{"compound": "C14 Be2W", "system": "tantalum replacing tungsten, 1 of 12 replaced", "method": "revTPSS", "remark": "doubtful: it includes the strain energy of another functional's geometry", "substitution energy [eV]": 0.25}
{"compound": "TiWMo2Si8", "space_group": "P4/mmm", "system": "iron replacing molybdenum, 1 of 8 replaced", "method": "PET-OMat-S (machine-learned potential)", "substitution energy [eV]": 1.12}